First-principles data

formula, case, method, remark, Si 2p3/2 XPS binding energy referred to the vacuum level of the surface before adsorption and calibrated to a single measured peak [eV], silicon 2p3/2 core-electron binding energy shift (ΔCEBE) from the same level in the substrate [eV]
Si(100)-(2×1) with one OH and one H coadsorbed on each dimer in a non-alternating arrangement along the row, "surface Si atom (bonded to O and Si, and to 2 O of the adsorbate; 0.4 Å below the adsorbate-free surface's top heavy atom) beside reacted RuO4 (split into O2Ru (on Si) and 2 × O (on Si)), 0.85 nm⁻² coverage", HSE06 ΔSCF on r2SCAN+rVV10 geometries, "its lab check passed, but had no case like this; other products may be lower", 105.77, 2.08
low-cristobalite SiO2 (101) facet terminated by single silanols at 4.9/nm², "Si atom (in C6H18N3Si; bonded to 3 N, and to O of the surface) of the adsorbed product of the step O-H* + SiH(NMe2)3 → O-Si(NMe2)3* + H2, 0.61 nm⁻² coverage", PBEsol ΔSCF on r2SCAN+rVV10 geometries, "its lab check passed, but had no case like this; the product may have lower forms", 106.89, -1.51